DFT results

According to r2SCAN+U, Ba2FeSbO6 (Fm-3m) (at 600 K) has a frequency at 50% cumulative lattice thermal conductivity of 78 cm^-1 and a frequency at 90% cumulative lattice thermal conductivity of 259 cm^-1.
According to r2SCAN with spin–orbit coupling, hole transport in CdSnSbP (Cc) (remark: The undoped crystal's own electrons and holes change the coefficient by 10 μV/K or more up to 10¹⁸ per cm³ at 600 K and up to 10¹⁹ at 900 K, and the second set's often at heavier doping and lower temperature too. Those values, of which some even have their sign reversed, hang on the gap, and on giving electrons and holes the same relaxation time. r2SCAN usually makes a gap too narrow. HSE06 gives these bands a gap of 0.56 eV) has a peak relaxation-time-normalized power factor at 300 K with S at least 100 μV K⁻¹ in absolute value of 5.5 ×10¹⁰ W/(m K² s) and a peak relaxation-time-normalized power factor at 600 K with S at least 100 μV K⁻¹ in absolute value of 22 ×10¹⁰ W/(m K² s).
At the r2SCAN+rVV10 and r2SCAN level, Rb2Te (P6_3/mmc) shows a centre of the most intense infrared absorption band of 59 cm^-1, an absolute infrared intensity of the most intense band of 69.0 km/mol, a combined IR intensity of all vibrational modes of 188 km/mol and a highest polar longitudinal optical phonon frequency of 130 cm^-1.
According to r2SCAN, MgZrBi (P4/nmm) has a Tc using a Morel–Anderson pseudopotential μ* of 0.10 of 0.00 K and a Tc using a Morel–Anderson pseudopotential μ* of 0.16 of 0.00 K.